* Sr3ZrFe2O9 (P-3m1), neutral Fe vacancy, cell size N_atoms = 45: r2SCAN+rVV10 density of states within about 0.4 eV of the Fermi energy 0.114 states/eV per atom, near-EF spin polarization 49.50 %, net spin magnetisation per cell 16 μ_B, highest spin magnetic moment among all atomic sites 2.745 μ_B
* ZrPd3 (Pm-3m), neutral Pd vacancy, 32-atom cell: r²SCAN mean radial shift ⟨Δr⟩ of the defect's first neighbours (negative if inward) -0.029 angstrom, displacement d_max of the most displaced host atom 0.061 angstrom
* Hf2TiVN4 (R-3m), O substitutional on N (next to 3 Hf and 3 V), with 6.25% oxygen: vdW-DF2 density of states within about 0.4 eV of the Fermi energy 0.455 states/eV per atom, net spin magnetisation per cell 0.003 μ_B, highest spin magnetic moment among all atomic sites 0.001 μ_B
* Bi2Sb2S3Te3 (Pm), free-standing 2D crystal, 1L: r2SCAN+D3(BJ)+SOC mh* (harmonic average over directions) 0.425 m_0
* KAuC2(1 1 0) slab (P4/mmm), 9.0 Å slab: TPSS electron affinity (EA) 2.70 eV
* Ga2Al3As5 (Cm), neutral As vacancy (site 3 of 5), 30-atom cell: HSE06 (remark: doubtful: the run may have ended in a false, metastable or unconverged electronic or spin state) calculated largest Eg near the Fermi energy 1.087 eV, calculated highest occupied to lowest unoccupied eigenvalue gap 0.000 eV, net spin magnetisation per cell 0.252 μ_B, highest spin magnetic moment among all atomic sites 0.050 μ_B
* chalcopyrite CuInSe2 (I-42d), Cl substituting for Se, 1 in 16: HSE06 calculated largest Eg near the Fermi energy 0.621 eV, calculated highest occupied to lowest unoccupied eigenvalue gap 0.000 eV; vs measured: CuInSe2 (chalcopyrite, I-42d): band gap 1.05 eV (p-type)
* PtNi3Al6(11-20) slab (P3m1), 6.1 Å slab: SG4 electron work function 4.66 eV